Simulation summary

formula & space group & functional & remark & result \\
\hline
Hf3GeO8 & Cmmm & DD-r2SCANH & - & calculated VBM–CBM gap 3.34 eV \\
CsMnFeO₆ & P3̄1m, no. 162 & r2SCAN & not the ground state & volume 15.4 A^3/atom \\